First-principles data

## In<sub>3</sub>O<sub>4</sub>P [No. 173], F<sub>O</sub> defect, 6c position, (x, y, z) = (0.13, 0.55, 0.62), growth chemical potentials minimizing the defect's E<sub>form</sub>
r2SCAN with HSE06 band edges results
E<sub>f</sub>(q = +1, E<sub>F</sub> = E<sub>VBM</sub>): 0.67 eV
E<sub>f</sub>(q = 0, E<sub>F</sub> = E<sub>VBM</sub>): 1.70 eV
E<sub>f</sub>(q = -1, E<sub>F</sub> = E<sub>VBM</sub>): 1.86 eV

## ordered Mg<sub>0.2</sub>Zn<sub>0.8</sub>Se [No. 156], V<sub>Zn</sub> defect, Wyckoff position 1b at (1/3, 2/3, 0.7), growth conditions that minimize the defect formation energy
r2SCAN with HSE06 band edges results
E<sub>f</sub>(q = +2, E<sub>F</sub> = E<sub>VBM</sub>): 1.38 eV
E<sub>f</sub>(q = 0, E<sub>F</sub> = E<sub>VBM</sub>): 2.36 eV
E<sub>f</sub>(q = -1, E<sub>F</sub> = E<sub>VBM</sub>): 2.45 eV
E<sub>f</sub>(q = -2, E<sub>F</sub> = E<sub>VBM</sub>): 3.62 eV

## CaSe2O5 [Pbca], La on Ca's site, in the growth that favours it most
r2SCAN with HSE06 band edges results
remark: further charges may be stable
E<sub>f</sub>(q = +1, E<sub>F</sub> = E<sub>VBM</sub>): -1.62 eV
E<sub>f</sub>(q = 0, E<sub>F</sub> = E<sub>VBM</sub>): 1.11 eV
E<sub>f</sub>(q = -1, E<sub>F</sub> = E<sub>VBM</sub>): 4.80 eV

## InMgS<sub>4</sub>Y [No. 74], Cr<sub>Mg</sub> defect, under the most favorable growth conditions for the defect
r2SCAN with HSE06 band edges results
remark: further charges may be stable
E<sub>f</sub>(q = +1, E<sub>F</sub> = E<sub>VBM</sub>): -1.48 eV

## delafossite CuO<sub>2</sub>Sc [No. 166], H<sub>i</sub> defect, under the most favorable growth conditions for the defect
r2SCAN with HSE06 band edges results
E<sub>f</sub>(q = +1, E<sub>F</sub> = E<sub>VBM</sub>): 0.44 eV
E<sub>f</sub>(q = 0, E<sub>F</sub> = E<sub>VBM</sub>): 1.69 eV
E<sub>f</sub>(q = -1, E<sub>F</sub> = E<sub>VBM</sub>): 3.81 eV

## Na2Se3 [Pnma], interstitial H, in the growth that favours it most
r2SCAN with HSE06 band edges results
E<sub>f</sub>(q = +1, E<sub>F</sub> = E<sub>VBM</sub>): 0.90 eV
E<sub>f</sub>(q = 0, E<sub>F</sub> = E<sub>VBM</sub>): 1.64 eV
E<sub>f</sub>(q = -1, E<sub>F</sub> = E<sub>VBM</sub>): 2.00 eV

## Ag2CdGeTe3Se [Cm], interstitial H, in the growth that favours it most
r2SCAN+rVV10 with HSE06 band edges results
remark: further charges may be stable
E<sub>f</sub>(q = +1, E<sub>F</sub> = E<sub>VBM</sub>): 1.17 eV
E<sub>f</sub>(q = -1, E<sub>F</sub> = E<sub>VBM</sub>): 2.28 eV

## Cu<sub>2</sub>GeMgTe<sub>4</sub> [No. 121], Mg<sub>Cu</sub> defect, under the most favorable growth conditions for the defect
r2SCAN+rVV10 with HSE06 band edges results
E<sub>f</sub>(q = +1, E<sub>F</sub> = E<sub>VBM</sub>): 0.10 eV
E<sub>f</sub>(q = 0, E<sub>F</sub> = E<sub>VBM</sub>): 0.95 eV